DFT results

Calculations on LiAlS2 (R3m) with vdW-DF3-opt1 yield a V/N of 17.1 Å³/atom.